Simulation summary

Crystal; Symmetry; Functional; Remark; Net moment [μB per atom]
Hg₅As₂I₄; Cc, #9; r2SCAN+rVV10; -; 0.00
YInS2; R-3m; DFT-PBE; -; 0.00
Li2V8Au3H7; I-4m2; DFT-PBEsol; the magnetic order is undecided; 0.00
La₃I; P6̄m2, #187; r2SCAN+rVV10; the magnetic order is undecided; 0.45
CaZnGe2O6; R3; DFT-r2SCAN; -; 0.00
ordered SbI₁.₅Cl₁.₅; R3, #146; r2SCAN+D4; -; 0.00
IrNbO₂Cl₄; Cm, #8; r2SCAN+rVV10; -; 0.00
Rb₂Po₂O₅; Imm2, #44; DFT-r2SCAN; -; 0.00
Rb₃NbS₄; Pnma, #62; r2SCAN+rVV10; -; 0.00
YH2Se2Br; P21/m; rev-vdW-DF2; -; 0.00
Ga2MoO6; P321; r2SCAN+U; -; 0.00
Mg₃AuGa₅; P6̄2m, #189; DFT-r2SCAN; -; 0.00